Mn<sub>3</sub>Co<sub>2</sub>Ni<sub>7</sub> (#10), (001) plane strained biaxially by +1.6%, remaining dimensions unchanged
functional: PBEsol
density of states within about 0.4 eV of the Fermi energy: 1.325 states/eV per atom
spin polarization near the Fermi level: 13.36 %
largest on-site spin moment: 2.850 μB
strain energy E<sub>s</sub>: 8.224 meV per atom
mean in-plane normal stress in the tension-positive convention: 7.024 GPa